[r2SCAN] La2ZnGe2 [C2/m, no. 12]: ωp = 2.05 eV, rms electron group velocity at EF = 2.99 ×10⁵ m/s, ρλ = 38.9 ×10⁻¹⁶ Ω m², min. plasma freq. = 1.68 eV, maximum Drude plasma frequency = 2.44 eV, ρ0λ along the best axis = 28.6 ×10⁻¹⁶ Ω m²
[r2SCAN+rVV10] Ca4Sb3 [I-43d, no. 220]: ωp = 1.94 eV, rms electron group velocity at EF = 2.35 ×10⁵ m/s, ρλ = 35.0 ×10⁻¹⁶ Ω m²